| compound | system | theory | remark | mean bond length of H2O with 1 nearest-neighbour cation at the face of higher vacuum energy [angstrom] | ⟨q_Bader⟩ for H2O coordinated by 1 cation on the higher-E_vac surface [e] |
|---|---|---|---|---|---|
| substrate-free ZrO2 film 8 cation layers thick, cut parallel to the (011) plane of the non-polar Pbcn crystal | hkl in the 5.0 × 5.6 × 5.2 Å cell setting, 3 H2O/38 Å² adsorbed on each face | r2SCAN+rVV10 | not checked against measurements; the Pbcn crystal isn't quite a minimum; sensitive to the arrangement of H | 2.30 | 0.00 |